Calculated properties

crystal  space group  case  theory  remark  result
protonolysis reaction TiF2I2(g) + HF(g) → TiF3I(g) + HI(g)  -  -  ωB97X-D3(BJ)  -  activation entropy at 298 K and 1 bar (from separated reactants, singlet path) -135.6 J/(mol K); zero-point contribution to the activation enthalpy (from separated reactants, singlet path) -7.0 kJ/mol
rutile GeO2  P42/mnm  interstitial He (He_i) diffusion, path: the lowest for long-range travel along one line, charge 0  r²SCAN  not checked against measurements  lowest principal value of the saddle's elastic dipole less the ground state's orientation average (positive if it expands the crystal) -0.2 eV; middle principal value of the saddle's elastic dipole less the ground state's orientation average (positive if it expands the crystal) 0.9 eV; highest principal value of the saddle's elastic dipole less the ground state's orientation average (positive if it expands the crystal) 0.9 eV
protonolysis reaction Rh(CH3O)F5(g) + CH3OH(g) → Rh(CH3O)2F4(g) + HF(g)  -  -  ωB97X-D3(BJ)  spin-contaminated; a ground state's spin is unsure  reaction entropy at 298 K and 1 bar -29.7 J/(mol K); zero-point contribution to the reaction enthalpy -9.7 kJ/mol
gas-phase protolysis WH(NH2)Cp2 + NH3 → W(NH2)2Cp2 + H2  -  -  ωB97X-D3(BJ)  -  reaction entropy at 298 K and 1 bar -44.4 J/(mol K); zero-point contribution to the reaction enthalpy -15.1 kJ/mol
rutile SnO2  -  Bi on the Sn site, charge 0, spin 1/2, about D2h symmetry, nucleus: Bi with 6 O at 2.16 to 2.18 Å, part of the defect and with the most spin  DD-PBE0 on HSE06 geometries  the isotropic part lacks core polarization  isotropic ²⁰⁹Bi hyperfine coupling a 29934 MHz; axial ²⁰⁹Bi hyperfine coupling b (A∥ = a + 2b) -7.60 MHz
α-cristobalite SiO2(101) surface with 4.9 single silanol groups per nm²  -  band of the O-H stretch of weakly hydrogen-bonded OH bonded to Hf and Si (mixed with the O-H stretch of hydrogen-bonded OH bonded to Si; one mode per cell) at the reacting site after the step O-HfCl3* + glycol → O-HfCl2(OCH2CH2OH)* + HCl (earlier: HfCl4 binds at O-H and loses Cl as HCl), 1.6 nm² cell  rev-vdW-DF2  such values missed their lab check in r2SCAN+rVV10; the product may have lower forms  harmonic wavenumber 3545 cm-1
clean Ru(0001) surface  -  band of the Ru-F stretch of F bonded to Ru and W (mixed with the skeletal bend at W bonded to five F and three Ru; one mode per cell) at the reacting site after the step WF6 → WF5* + F*, 1.0 nm² cell  rev-vdW-DF2  such values missed their lab check in r2SCAN+rVV10; the product may have lower forms  harmonic wavenumber 306 cm-1
the reaction Ir(C2H4)2(Cp)* + O* → Ir(cyclo[CCHCHCHCH])(C2H4)2* + OH* on Ir(111) precovered with 7.4 O per nm²  -  1.61 nm² cell  rev-vdW-DF2  this method missed its lab check on clean surfaces' barriers; the clean surface was searched harder than the layer; the clean surface's cell may differ in width  energy of the transition state less that on the clean surface, both relative to the gas 0.52 eV
4H-SiC  -  pair made of Cl on the C site and Sc on the Si site, 4H polytype, charge +1, spin 1/2, on the quasi-cubic site of C and the quasi-cubic site of Si, about Cs symmetry, nucleus: Si with 4 C at 1.89 to 1.90 Å and 1 Si at 2.61 Å, 2.61 Å from the atom with the most spin, mean of 2 alike  HSE06  the isotropic part lacks core polarization  isotropic ²⁹Si hyperfine coupling a -15.5 MHz; axial ²⁹Si hyperfine coupling b (A∥ = a + 2b) -1.77 MHz
CH2CH adsorbed on Rh(100)  -  -  rev-vdW-DF2  this method missed its lab check  formation energy (against CH4(g) and H2(g)) 1.24 eV
Al(CH3CH(CH2)CH3)3 adsorbed on Al/Ni-terminated NiAl(110) precovered with 1.2 iPr-amd per nm²  -  1.64 nm² cell, iPr-amd: N,N'-diisopropylacetamidinate  optB88-vdW//rev-vdW-DF2  the same calculation in rev-vdW-DF2 missed its lab check on clean surfaces; it may split as it lands  adsorption energy (negative if bound) -0.85 eV
Cd-doped GaSb (F-43m, 5.5×10²⁰ cm⁻³, 3.12% of Ga sites substituted)  -  periodic array of neutral dopants, at the undoped r2SCAN+rVV10 lattice, no spin-orbit coupling  LAK on r2SCAN geometries  the same calculation in HSE06 missed its lab check  calculated change in the band gap (undoped host with as many holes in jellium) -0.005 eV; rise of the absorption edge (undoped host with as many holes in jellium) 0.466 eV; optical effective mass (undoped host with as many holes in jellium) 0.326 m_e; unscreened plasma energy (undoped host with as many holes in jellium) 1.52 eV
OsAl  Pm-3m  free-standing 1.05 nm thick (100) film, 7 atomic layers, both faces Al-terminated, 300 K, current along [011]  r²SCAN  not checked against measurements  ballistic conductance per width 12.0 G₀/nm; ballistic conductance per cross-sectional area 0.885 ×10¹⁵ S/m²; ratio to the bulk's ballistic conductance per area 0.652; ratio to the bulk's conductivity (at the same constant relaxation time) 0.541
PtSSe(S-Pt-Se)/PtSe2, halfway between AbC AbC and AbC BcA, PtSSe on top and its atoms listed from the bottom  -  sites lettered from the bottom, anions in capitals, strained to a common lattice  HSE06-D3(BJ) on r2SCAN+rVV10 geometries  not checked against measurements; sensitive to the layer spacing, which this method didn't relax  energy relative to AbC AbC stacking 95.50 meV per unit cell
amorphous oxide with a metal composition of In:Ga:Zn = 1:3:2  -  Ga atom (bonded to 5 O; to 4 O without the defect; 3.54 Å from the defect) at interstitial H (charge -1; as H on metal; nearest metals Ga at 1.6 Å, Zn at 2.3 Å, Zn at 2.4 Å, Ga at 2.7 Å and Zn at 3.1 Å)  r²SCAN  not checked against measurements; a learned potential made the glass; usually not the lowest form at this charge; without the cell's charged background, about 0.2 eV higher per unit of positive charge; with the core hole its sign may differ  initial-state Ga 1s binding-energy shift (relative to its element's mean in the defect-free film) -0.47 eV; initial-state Ga 1s binding-energy shift (relative to the same atom without the defect) -0.54 eV
single Au adatom on 3% biaxially tensile-strained Ag(111)  -  -  r2SCAN+rVV10  -  distance to the nearest Ag atom (at the easiest hop's saddle) 2.63 Å; height above the clean surface's outermost atom (at the easiest hop's saddle) 1.95 Å; Bader charge (at the easiest hop's saddle) -0.34 e; magnitude of its Hirshfeld spin moment (at the easiest hop's saddle) 0.00 μB
O3 adsorbed on GaN(0001) with 3/4 ML Cl (three Cl per four top Ga atoms)  -  coverage 0.95 per nm², reacted: 2 of its O on 1 Ga, Cl came loose from the slab, and in the surface 4 Ga-Cl bonds opened and 2 Ga-Cl bonds formed  r2SCAN+rVV10  not checked against measurements; the slab has an unscreened polarization field; other products may be lower  reactive adsorption energy from the gas (negative if exothermic) -0.57 eV
product complex of the gas-phase abstraction Ru(C2H5)Cp(CO)2 + O → Ru(CH3CH)Cp(CO)2 + OH  -  triplet  ωB97X-D3(BJ)  -  C-H distance (bond that the reaction breaks) 1.94 Å; C-H Mayer bond order (bond that the reaction breaks) 0.14; O-H distance (bond that the reaction forms) 1.00 Å; O-H Mayer bond order (bond that the reaction forms) 0.89
gas-phase dissociative electron attachment e⁻ + Ge(MeCp)2 → Ge(MeCp) + MeCp⁻  -  -  PBE0-D3(BJ)//ωB97X-D3(BJ)  not checked against measurements  thermochemical threshold energy at 0 K 1.12 eV
ferroelectric orthorhombic HfO2  -  pair made of Ti on the Hf site and the O self-interstitial, charge -1, spin 1/2, about C1 symmetry, nucleus: Ti with 7 O at 1.86 to 2.44 Å, part of the defect, 2.96 Å from the atom with the most spin  HSE06  this charge is never the stable one; the electron may be partly the host's own  net spin on the atom (in its Voronoi cell) -0.016 electrons; net s spin on the atom (in its PAW sphere) -0.001 electrons; net p spin on the atom (in its PAW sphere) -0.001 electrons; net d spin on the atom (in its PAW sphere) -0.016 electrons
gaseous TiCpH2  -  name: (cyclopentadienyl)dihydridotitanium  binary-encounter-Bethe (BEB) theory on Hartree-Fock orbitals with an ωB97M-V threshold  not checked against measurements  electron-impact ionization rate coefficient (Maxwellian electrons, kT = 2 eV) 6.1e-16 m³/s; electron-impact ionization rate coefficient (Maxwellian electrons, kT = 3 eV) 4.2e-15 m³/s; electron-impact ionization rate coefficient (Maxwellian electrons, kT = 5 eV) 2.4e-14 m³/s; electron-impact ionization rate coefficient (Maxwellian electrons, kT = 10 eV) 1.1e-13 m³/s
initially bare Al(110), then modified (added Br: 4.4 per nm²)  -  recoil ejection of Br from the surface, kick along the outward normal to the Br atom, which has 1 Br-Al bond to the surface and is outermost, 0.90 nm² cell at 0 K  PBEsol on r2SCAN geometries  the same calculation in r2SCAN missed its lab check on differences between elements' cohesive energies  frozen-atom removal energy (to take neutral Br far away with every atom frozen) 3.37 eV
β-Si3N4(0001) with 6.0 NH2 and 6.0 NH per nm²  -  band of the bend of NH bonded to Ru and Si (mixed with the bend of CH bonded to two C and Ru; the higher in wavenumber of 2 such; one mode per cell) at the reacting site after the step N-H* + Ru(EtCp)(dmpd) → N-Ru(EtCp)* + Hdmpd (dmpd = 2,4-dimethylpentadienyl), 1.5 nm² cell  rev-vdW-DF2  such values missed their lab check in r2SCAN+rVV10; the product may have lower forms  harmonic wavenumber 1005 cm-1
bixbyite In2O3  Ia-3  Ga on In's site next to a vacancy of In, charge -1, on the In site with 6 O at 2.13 to 2.23 Å  r²SCAN  such values missed their lab check  initial-state O 1s binding-energy shift from the perfect crystal (one atom 1.3 Å from the defect's centre) -0.97 eV; initial-state O 1s binding-energy shift from the perfect crystal (one atom 2.0 Å from the defect's centre) 0.86 eV; initial-state O 1s binding-energy shift from the perfect crystal (one atom 2.7 Å from the defect's centre) -0.02 eV; initial-state O 1s binding-energy shift from the perfect crystal (one atom 2.8 Å from the defect's centre, the 3rd highest in value of 3 sorts there) -1.34 eV; initial-state O 1s binding-energy shift from the perfect crystal (one atom 2.8 Å from the defect's centre, the 2nd highest in value of 3 sorts there) -0.47 eV; initial-state O 1s binding-energy shift from the perfect crystal (one atom 2.8 Å from the defect's centre, the highest in value of 3 sorts there) -0.04 eV
amorphous In-Zn oxide (In:Zn = 5:1)  -  O atom (bonded to 3 In; 3.06 Å from the defect) at interstitial H (charge -1; as H on metal; nearest metals In at 1.8 Å, In at 2.2 Å, In at 2.8 Å, In at 3.0 Å and In at 3.3 Å)  r²SCAN  not checked against measurements; a learned potential made the glass; the structure isn't a minimum in HSE06; usually not the lowest form at this charge; without the cell's charged background, about 0.2 eV higher per unit of positive charge; with the core hole its sign may differ  initial-state O 1s binding-energy shift (relative to its element's mean in the defect-free film) -0.41 eV; initial-state O 1s binding-energy shift (relative to the same atom without the defect) -0.04 eV
indium zinc oxide (amorphous, 1 In per 5 Zn)  -  H atom (neighbours Zn at 1.66 Å (which has 3 O), In at 1.89 Å (4 O); nearest O at 2.61 and 2.66 Å) at an O vacancy with one H 2.6 Å away (charge +1; as H on metal; the missing O was bonded to 1 In and 3 Zn; the metals nearest to the vacant site are Zn at 2.4 Å, Zn at 2.6 Å, Zn at 2.7 Å, In at 2.9 Å and Zn at 3.1 Å)  LAK on r2SCAN geometries  such values missed their lab check, which had only other elements; a learned potential made the glass; includes a lasting rearrangement of the glass  quadrupole coupling C_Q of ²H 0.067 MHz; field-gradient asymmetry η 0.37
α-Al2O3  R-3c  pair made of Mg on the Al site and Si on the Al site, charge -1, spin 1/2, about C1 symmetry, nucleus: Mg with 6 O at 1.94 to 2.09 Å, part of the defect, 3.11 Å from the atom with the most spin  HSE06  this charge is never the stable one  quadrupole coupling eQVzz/h of ²⁵Mg 3.54 MHz; field-gradient asymmetry η 0.69; net spin on the atom (in its Voronoi cell) 0.001 electrons
amorphous oxide with a metal composition of In:Ga:Zn = 1:2:1  -  O atom (bonded to 1 In and 2 Ga; 2.74 Å from the defect) at an O vacancy with one H 2.3 Å away (charge -1; as H on metal; the missing O was bonded to 1 In, 2 Ga and 1 Zn; the metals nearest to the vacant site are Ga at 1.6 Å, In at 1.7 Å, Ga at 2.5 Å, Zn at 2.6 Å and In at 3.7 Å)  LAK on r2SCAN geometries  such values missed their lab check; a learned potential made the glass; metals trap two of the electrons, and in HSE06 such forms are almost never as stable as charge +1  quadrupole coupling C_Q of ¹⁷O 4.50 MHz
F absorbed interstitially just under the (110) surface of Mo  -  the most weakly bound atom of an adsorbed layer of 10.7 F atoms/nm² (6 per cell), with the others left on the surface, most stable site 2.15 to 4.3 Å deep  rev-vdW-DF2  -  height of F above the clean surface's top atoms -3.07 Å; distance from F to the nearest Mo 2.05 Å; distance from F to the nearest other F of the layer 5.40 Å; Bader charge of F -0.81 e
Mo diffusion along the coincidence interface of Ir(111) with O-terminated α-quartz SiO2(0001)  -  matched at 13:4 surface cells, rotated by 13.9°, SiO2 strained by -0.4% and -0.4%  r²SCAN  this method missed its lab check; an idealized interface; metastable, as the host can rebuild around the defect  activation energy including any defect formation (along [-101]) 2.41 eV; activation energy including any defect formation (along [1-21]) 2.41 eV; activation energy in the easiest direction minus the bulk's -2.22 eV; activation energy in the easiest direction minus the bulk's, plus the segregation energy -3.45 eV
shorted capacitor of polar (Pca21) Hf0.5Zr0.5O2 (001) on Ti-ended TiN(111) and under Nb-ended NbN(111)  -  8 cation planes thick, ordered alloy, rock-salt TiN and rock-salt NbN strained to fit the film, abrupt single-domain model, polarization counted from cubic fluorite, polarized toward the top interface  r2SCAN+rVV10  not checked against measurements; an electrode reconstructed  out-of-plane electric field in the film (negative if it opposes the polarization) -3.1 MV/cm
reaction CoCp2* → Co(cyclo[CCHCHCHCH])(Cp)* + H* on Co/Si-terminated CoSi(100)  -  -  harmonic transition-state theory on r2SCAN+rVV10//rev-vdW-DF2  the same calculation in rev-vdW-DF2 missed its lab check on barriers; an adsorbate's ring lies on the surface, and has nearly left its metal; the slab's lower magnetic state isn't used  log10 of the backward rate constant in s⁻¹ (300 °C, per site at unit coverages) 0.6